Simulation summary

At the r2SCAN level, the (10-10) surface plane of Zr2NiAs2 (zirconium nickel arsenide) (P63/mmc, No. 194) (terminated by As (out of Zr2As) over 2 Zr (out of Zr2As) and Ni2As2) shows a tensile surface stress averaged over directions of 3.1 N/m.

At the r2SCAN level, the (100) surface of V2P (Pnma) (ending in half a plane of P over V) shows a tensile surface stress averaged over directions of 3.5 N/m.

At the r²SCAN+rVV10 level, the (010) surface of AgCdAlTe3 (Cm) (ending in AgCdAlTe3 over AgCdAlTe3) shows a tensile surface stress averaged over directions of 0.5 N/m.

According to r2SCAN, the (110) surface plane of Ho-Fe-Al compound HoFe4Al8 (I4/mmm, No. 139) (terminated by a half layer of Fe over 2 Al) has a tensile surface stress averaged over directions of 0.8 N/m.

At the r2SCAN level, the (010) surface of Ti3AlN (Cmcm) (ending in half a plane of Al over 2 Ti) shows a tensile surface stress averaged over directions of 2.4 N/m.

At the r2SCAN level, the (010) surface of Sr2RhIrO6 (C2/m) (ending in Sr2RhIrO6 over Sr2RhIrO6) shows a tensile surface stress averaged over directions of -0.4 N/m.

According to r2SCAN, the (100) surface plane of FeCuSb (iron copper antimonide) (P4/nmm, No. 129) (terminated by a half layer of FeCuSb over FeCuSb) has a tensile surface stress averaged over directions of -0.1 N/m.

According to r2SCAN, α-titanium monoxide (101) (terminated by TiO over TiO) has a tensile surface stress averaged over directions of 3.6 N/m.

At the r2SCAN level, the (021) surface of LaSi (Cmcm) (ending in La over Si) shows a tensile surface stress averaged over directions of 1.8 N/m.

At the r²SCAN+rVV10 level, the (010) surface of CsAgBr2 (Cmcm) (ending in Br over Cs) shows a tensile surface stress averaged over directions of 0.2 N/m.

At the r2SCAN level, the (101) surface plane of BaFe2P2 (barium iron phosphide) (I4/mmm, No. 139) (terminated by a half layer of Ba over Fe) shows a tensile surface stress averaged over directions of -0.1 N/m.

According to r²SCAN+rVV10, the (20-1) surface of Yb2GeSe4 (P21/m) (ending in Yb over 4 Se) has a tensile surface stress averaged over directions of -0.1 N/m.

At the r2SCAN level, the (103) surface of Bi2O2Se (I4/mmm) (ending in O over Bi) shows a tensile surface stress averaged over directions of -0.3 N/m.

According to r2SCAN, La5Si3O13 (10-10) (P63/m, No. 176) (terminated by 2 O over SiO) has a tensile surface stress averaged over directions of 0.8 N/m.

According to r2SCAN, the (100) surface plane of SrPdSi (strontium palladium silicide) (P213, No. 198) (terminated by Pd over Sr) has a tensile surface stress averaged over directions of 0.5 N/m.

According to r2SCAN, the (010) surface of Sr2LaPtO6 (P21/c) (ending in O over O and Sr) has a tensile surface stress averaged over directions of 0.0 N/m.